Calculated properties

DFT-HSE06 run on ordered Sn0.5Ge0.25Si0.25 [P-6m2], Sb at the Si position (SbSi), 1 in 8 (remark: doubtful) finished: energy of substitution = 0.4 eV
r²SCAN+SOC run on L10 AuCu [P4/mmm], Ag substituting for Au, 1 in 16 finished: energy of substitution = 0.3 eV
DFT (LDA) run on β-Nb2C [P-31m], Sc substituting for Nb, 1 in 18 (remark: doubtful: it includes the strain energy of another functional's geometry) finished: energy of substitution = 0.4 eV
r²SCAN+D3(BJ)-ATM run on Ga4Al3P7 [Imm2], Sn substituting for Ga (site 1 of 2), 1 in 8 finished: energy of substitution = 2.0 eV
optB86b-vdW run on t-ZrO2, Sn at the Zr position (SnZr), 1 in 16 (remark: doubtful: it includes the strain energy of another functional's geometry) finished: energy of substitution = 5.9 eV
OFR2 run on NaBGeO4 [I-4], Zn at the Na position (ZnNa), 1 in 8 (remark: doubtful: it includes the strain energy of another functional's geometry) finished: energy of substitution = 3.6 eV
DFT-HSE06 run on MgSn4Se5 [C2/m], I at the Se position (ISe) (site 2 of 3), 1 in 15 (remark: doubtful: the cells may differ in a second way, such as a distortion that only some of them made, so their differences needn't come from the stated change) finished: energy of substitution = 0.9 eV
PET-OMat-S (machine-learned potential) run on ordered Zr0.5Ti0.5Se2 [P2/m], Mg at the Ti position (MgTi), 1 in 4 (remark: doubtful: it includes the strain energy of another functional's geometry) finished: energy of substitution = 1.8 eV
DFT-r2SCAN run on IrN2 [P2_1/c], Sr at the Ir position (SrIr), 1 in 12 (remark: doubtful: it includes the strain energy of another functional's geometry) finished: energy of substitution = 1.3 eV
DFT (LDA) run on ordered W0.5Mo2.5Al [P-4m2], Ti at the W position (TiW), 1 in 4 (remark: doubtful: it includes the strain energy of another functional's geometry) finished: energy of substitution = -0.6 eV
PET-OMat-S (machine-learned potential) run on Fe4PtPd [F-43m], Mn at the Fe position (MnFe), 1 in 16 finished: energy of substitution = 0.2 eV
DFT-r2SCAN run on triclinic CuWO4, Ca at the W position (CaW), 1 in 4 (remark: not the ground state) finished: energy of substitution = 5.3 eV
DFT-r2SCAN run on BaCoGa6 [P4/mmm], Cu at the Co position (CuCo), 1 in 4 finished: energy of substitution = -0.5 eV
MS0 run on TaWS2Se2 [P3m1], Mo at the W position (MoW), 1 in 4 (remark: doubtful: it includes the strain energy of another functional's geometry) finished: energy of substitution = -0.4 eV
PET-OMAD-S (machine-learned potential) run on Ti3NbGe5Si3 [P2], Bi at the Ge position (BiGe) (next to 4 Ge, 1 Nb, 5 Si and 4 Ti), 1 in 15 finished: energy of substitution = 1.7 eV
DFT-r2SCAN run on V5BGe3 [P6_3/mcm], Ti at the vanadium position (Ti_V) (8-fold site), 1 in 20 finished: energy of substitution = -0.4 eV